Simulation summary

VF3 (R-3c)
functional: r²SCAN
largest atomic moment: 1.53 μB
magnetisation: 0.47 T
lead of parallel spins over the best other order: 4 meV per magnetic atom